Simulation summary

WMo₂N₃ [P-3m1] ([0001] axis strained uniaxially by +2%) was studied in r2SCAN, where its cell parameter a equals 2.833 angstrom, its lattice parameter c equals 17.50 angstrom, its crystallographic density D_x equals 11.41 g/cm3, its mean distance to the closest neighbouring atom equals 2.182 angstrom, its shortest bond length from W to its first coordination sphere equals 2.178 angstrom and its maximum first-shell bond length around tungsten equals 2.186 angstrom.